* CaGeSiO5 [C2/c], point defect N_O, 8f (0.19, 0.43, 0.91), growth conditions giving the lowest defect formation energy: r2SCAN with HSE06 band edges defect formation energy with E_F halfway between the VBM and CBM 2.90 eV